First-principles data

We ran HISS on a vacancy of O in α-Al2O3 (R-3c) (net spin 0 μB at charge +2 and 1 μB at charge +1) (remark: such values missed their lab check) and found that its relaxation energy (charge +2, from the geometry of charge +1) is 1.66 eV, its Huang Rhys factor (charge +2, from the geometry of charge +1) is 26, its effective phonon energy (charge +2, along the +2/+1 configuration coordinate) is 56 meV, its relaxation energy (charge +1, from the geometry of charge +2) is 1.64 eV, its Huang Rhys factor (charge +1, from the geometry of charge +2) is 26 and its effective phonon energy (charge +1, along the +2/+1 configuration coordinate) is 56 meV.